DFT results

Formula, System, Method, Be off-centering distance d_off [Å]
zincblende GeSi, "beryllium-on-germanium substitution, ordered model, charge -2", r²SCAN, 0.00
β-silicon nitride, "beryllium-on-silicon substitution, charge -2", r²SCAN, 0.00